First-principles data

With GGA-PBEsol, we obtain for the (0 0 1) surface of monoclinic RbBSe3 (P21/c) (8.9-Å-thick slab) an ionization potential of 4.61 eV.

With GGA-PBE, we obtain for the (1 0 0) surface of monoclinic LiAg3Cl4 (C2/m) (12.8-Å-thick slab) a surface energy of 0.22 J/m².

Calculations on tungstenite (tungsten(IV) sulfide) (P63/mmc) with PW91 yield a calculated band gap of 1.01 eV. In experiments on it, the band gap is 1.3 eV (2H, indirect).

Calculations on a neutral germanium self-interstitial in trigonal GeSi2 (P-3m1) (biaxial ε∥ = -1.2% in (0001) ({111} in cubic indices), 54 atoms/cell, Ge-rich chemical potentials) with DFT-LDA (remark: doubtful: it includes the strain energy of another functional's geometry) yield a formation energy of 3.43 eV.